formula	space group	functional	result
orthorhombic PTeO5	Pnma, No. 62	DFT-r2SCAN	principal EFG component Vzz at the P site 0.88 ×10²¹ V/m²; quadrupole asymmetry parameter for phosphorus 0.27; principal EFG component Vzz at the Te site -18.4 ×10²¹ V/m²; quadrupole asymmetry parameter for tellurium 0.23
triclinic ZnAl2Te2Se2	P1, No. 1	r2SCAN+rVV10	electron DOS effective mass 0.32 m_e; effective conduction band density of states (300 K) 4.5e+18 cm^-3; energy separation between the two lowest conduction bands 0.20 eV; hole effective mass mp* 0.73 m_e; DOS effective mass m*_DOS (holes) 2.1 m_e; effective density of states in the valence band at 300 K 7.8e+19 cm^-3
tetragonal Pt7AlSn2	I4/mmm, No. 139	DFT-r2SCAN	second-order elastic constant C11 241 GPa; second-order elastic constant C12 171 GPa; second-order elastic constant C13 157 GPa; second-order elastic constant C33 242 GPa; second-order elastic constant C44 57.4 GPa; second-order elastic constant C66 107 GPa
orthorhombic GaMo4Se8	Imm2, No. 44	DFT-r2SCAN	average electron effective mass 9.10 m_e